DFT results

Calculations on monoclinic Fe<sub>2</sub>V<sub>3</sub>Nb<sub>3</sub> (C2/m) with SCAN+rVV10 (remark: doubtful: it includes the strain energy of another functional's geometry) yield a relative energy vs. the Fmmm ordering with 75% heteroatomic pairs of -22.91 meV per atom.